First-principles data

rVV10 gives neutral S on the Se site (site 5 of 5) in Ga₇AlSe₅S₃ (#156) (48-atom cell, chemical potentials of the pure elements) a formation energy E_f of -0.41 eV.